Computed values

Crystal	Space group	Case	Theory	Remark	Result
Cu2GaAlO4	P-3m1	+2% equibiaxial strain in (0001)	SevenNet-l3i5 (machine-learned potential)	-	volume 11.1 Å³ per atom
HFeO2	Pmn21	+1.6% equibiaxial strain in (001)	PBEsol	doubtful	shortest distance from H to its first shell of neighbours 1.066 Å; longest distance from H to its first shell of neighbours 1.066 Å
Bi2Te	P-3m1	-	PBE	-	lattice constant a 4.439 Å; lattice constant c 24.96 Å; density 8.509 g/cm³; mean distance to the nearest neighbour 3.141 Å; shortest distance from Bi to its first shell of neighbours 3.097 Å; longest distance from Bi to its first shell of neighbours 3.480 Å
CoNi3Ge2Si2	Pm	-	PET-OMat-S (machine-learned potential)	-	energy of formation -0.36 eV per atom
ordered Si0.5Ge0.5	P3m1	-	GFN1-xTB (tight binding)	-	theoretical smallest direct gap 0.655 eV
GeHg2SnO5	P3m1	-	PBE+D3(BJ)	-	energy of formation -0.91 eV per atom
SrPbTi2O6	P4/mmm	+1% equibiaxial strain in (001)	HSE03	-	theoretical smallest direct gap 3.181 eV
Cr3GaB4	Pmmm	+3.6% biaxial strain parallel to (001), zero out-of-plane strain	PBEsol	-	mean distance to the nearest neighbour 1.981 Å
NiO2	R-3m	-	PBE+D3(BJ)	-	mean electron mass 1.02 electron masses
ScInGa2O6	P3m1	+1% equibiaxial strain in (0001)	PBEsol	-	theoretical band gap 1.84 eV
La2TaSbO8	Cm	+2% equibiaxial strain in (010)	vdW-DF-cx	doubtful: it includes the strain energy of another functional's geometry	energy relative to the unstrained cell 7.141 meV/atom
CuAgCl2	P-4m2	at 2 GPa	PBE+D4	without LO-TO splitting	top optical phonon 254 cm⁻¹